Computed values

1. C15 NbCo2 in Fd-3m: RPBE spin moment of Nb 0.05 μB, spin moment of Co 0.38 μB